Calculated properties

| Compound | Space group | System | measured | Method | Remark | Electron affinity [eV] |
|---|---|---|---|---|---|---|
| HfTiO4 | I-4m2 | (100) surface, 7.8 Å film | - | optB88-vdW | - | 4.14 |
| GaAlO3 | Cc | (010) surface, 11.2 Å film | - | HSE06@PBE | - | 3.57 |
| WMoSe$_{4}$ | Pmmn | freestanding sheet, 1 layer | - | revPBE | - | 3.56 |
| BN | Fmm2 | freestanding sheet, 3 layers | BN (cubic, F-43m): electron affinity = -0.3 eV | HSE06@PBE | - | 1.42 |
| AlBN$_{2}$ | P3m1 | (11-20) face, 8.6 Å film | - | DFT (LDA) | - | 2.54 |
| CdSnP$_{2}$ | R3m | (11-20) face, 4.2 Å film | CdSnP2 (chalcopyrite, I-42d): electron affinity = 4.41 eV | vdW-DF-C09 | - | 4.09 |
| InGaSb$_{2}$ | P3m1 | (11-20) face, 8.9 Å film | - | AM05 | - | 3.58 |
| GaAlP$_{2}$ | P3m1 | (11-20) face, 9.7 Å film | - | DFT (PBE) | - | 3.98 |
| MgZnO$_{2}$ | - | (010) slab, about 11 Å thick ({10-10} on the underlying hexagonal axes), with Cd for the outermost Mg | - | DFT (PBEsol) | - | 4.50 |
| Au$_{2}$O$_{3}$ | Fdd2 | (010) face, 12.8 Å film | - | r2SCAN+D4 | - | 6.28 |
| Ge$_{2}$CO$_{2}$ | I-4m2 | freestanding sheet, 2 layers | - | PBE+D3(BJ) | - | 5.90 |
| InAlN$_{2}$ | - | (010) slab, about 12 Å thick (on the ordered crystal's own axes), with Y for the outermost In | - | HSE06@PBE | - | 1.92 |
| 1T-HfSe$_{2}$ | - | freestanding sheet, 3 layers | - | WC | - | 5.14 |
| InGa2N3 | Cmc21 | (100) surface, 14.9 Å film | - | HSE06@PBE | - | 4.57 |
| SnPb$_{3}$O$_{4}$ | I4mm | freestanding sheet, 1 layer | - | HSE06@PBE | doubtful | 1.70 |
| Hf$_{4}$TiS$_{10}$ | C2/m | freestanding sheet, 1 layer | - | DFT (LDA) | - | 5.84 |
| CaF$_{2}$ | - | (111) slab, about 13 Å thick, with Cl for the outermost F | - | DFT (r2SCAN) | - | 2.97 |
| Sn$_{2}$S$_{3}$Se | Pm | freestanding sheet, 4 layers | - | PBEsol+D3(BJ) | doubtful | 5.56 |
| GeSnO4 | P21/c | (001) surface, 5.1 Å film | - | HSE06@PBE | - | 6.12 |
| BiAsN$_{2}$F$_{2}$ | C2/c | freestanding sheet, 1 layer | - | HSE06@PBE | - | 3.37 |
| zinc-blende GaN | - | (110) face, 8.0 Å film | GaN (P63mc): electron affinity = 4.11 eV (n-type) | DFT (PBE) | - | 4.32 |
| Bi2As2Se3Te3 | - | sheet | - | DFT (PBE) | doubtful | 4.62 |
| LaSbOSe$_{2}$ | P4/nmm | (100) face, 8.1 Å film | - | DFT (PBE) | - | 4.17 |
| rock-salt PbTe | - | (001) face, 12.9 Å film | PbTe (Fm-3m): electron affinity = 4.7 eV | hybrid DFT (HSE06) | - | 3.35 |
| InGaSe2 | P63mc | sheet, 3 layers | - | DFT (LDA) | doubtful | 5.29 |
| BaAg$_{2}$SnSe$_{4}$ | I222 | (010) face, 3.9 Å film | - | DFT (PBE) | - | 3.90 |
| Cd$_{2}$SeTe | P3m1 | (11-20) face, 4.5 Å film | - | optB88-vdW | - | 3.70 |
| SrZn$_{2}$AsSb | P3m1 | (11-20) face, 6.5 Å film | - | DFT (r2SCAN) | - | 3.06 |
| zinc-blende CdS | F-43m | (110) face, 18.5 Å film | CdS (P63mc): electron affinity = 4.5 eV (n-type) | HSE06@PBE | - | 4.36 |
| 6H-CdI$_{2}$ | P-3m1 | freestanding sheet, 1 layer | - | HSE06+D3(BJ) | - | 3.52 |
| WMoSeS$_{2}$Te | - | freestanding sheet | - | HSE06@PBE | doubtful | 4.13 |
| Pt$_{4}$S$_{4}$TeSe$_{3}$ | - | freestanding sheet | - | DFT (PBEsol) | doubtful | 4.95 |